First-principles data

At the DFT (PBEsol) level, ZrMnGa$_{2}$ (Cmmm) shows a magnetization M of 0.6 μB/atom. According to MS2, a 2D sheet of SnCuO$_{2}$ (remark: doubtful) has a work function φ of 4.8 eV.